{"compound": "cubic Cr3Re", "space_group": "Pm-3n", "method": "PBE", "magnetic moment per atom [μB per atom]": 0.00}
{"compound": "monoclinic MgO6Pb2W", "space_group": "C2/m", "method": "r2SCAN", "magnetic moment per atom [μB per atom]": 0.00}
{"compound": "orthorhombic MoPt2Si3", "space_group": "Pmc2_1", "method": "r2SCAN", "magnetic moment per atom [μB per atom]": 0.00}
{"compound": "tetragonal Be4N4Np", "space_group": "I4/m", "method": "r2SCAN", "magnetic moment per atom [μB per atom]": 0.33}
{"compound": "Bi2PtI2", "space_group": "I4/m", "method": "r²SCAN+rVV10", "magnetic moment per atom [μB per atom]": 0.00}
{"compound": "tetragonal B2C2Lu", "space_group": "P4/mbm", "method": "PBEsol", "magnetic moment per atom [μB per atom]": 0.00}
{"compound": "Co2AsO6", "space_group": "P42/mnm", "method": "PBE", "magnetic moment per atom [μB per atom]": 0.12}
{"compound": "tetragonal CuH4Zr3", "space_group": "P4/mmm", "method": "r2SCAN", "magnetic moment per atom [μB per atom]": 0.00}